NbCrSr₂O₆ (C2/m) (ferromagnetically ordered) was studied in mTASK, where its net magnetic moment μ equals 0.30 μB per atom. Within r2SCAN, Ni₃PtFe₃Mn (Cm) (under +1.2% shear between [010] and [001]) (remark: not the ground state) is found to have a net magnetic moment μ of 1.91 μB per atom.